DFT results

formula  symmetry  case  method  remark  site energy (0.9 Å from the fault's middle towards the anion face, in hexagonal stacking) [eV]  site energy (1.6 Å from the fault's middle towards the cation face, in cubic stacking) [eV]  site energy (3.5 Å from the fault's middle towards the anion face, in cubic stacking) [eV]  site energy (4.1 Å from the fault's middle towards the cation face, in cubic stacking) [eV]  site energy (13.5 Å from the fault's middle towards the anion face, in cubic stacking) [eV]
SiC  P6_3mc  O_Si at the (4,4) quadruple Shockley stacking fault (4SSF) on (0001), polytype 4H, Zhdanov indices listed towards the silicon face, defect charge 0, with respect to its h site in the unfaulted crystal  r2SCAN (VASP)  not checked against measurements  -0.009  -0.002  0.007  0.015  0.024